A neutral O vacancy (next to 3 Cr and 2 Mg) in MgCr2O4 (Cmcm) (42-atom cell) was studied in PBEsol+DMFT (remark: not the ground state), where its largest persistent d-electron local moment in the paramagnet equals 3.585 Bohr magnetons and its maximum instantaneous local moment of a d shell equals 3.702 Bohr magnetons.